Calculations on Hf on Al's site next to a vacancy of Al in theta-Al2O3 (C2/m) (charge +1, spin 3/2, on the Al site with 4 O at a mean 1.77 Å and the Al site with 4 O at a mean 1.77 Å, about Cs symmetry, nucleus: O with 3 Al at 1.77 to 1.97 Å, 3.81 Å from the atom with the most spin) with DD-PBE0 on HSE06 geometries (remark: the ground state is unsure) yield an a_iso(¹⁷O) of -17.6 MHz, an electron–nuclear dipolar coupling constant T for ¹⁷O (A∥ = A_iso + 2T) of -11.1 MHz, a ¹⁷O quadrupole coupling constant of 0.46 MHz and a ∫(ρ↑ − ρ↓) dV over the atom's Voronoi cell of 0.187 electrons.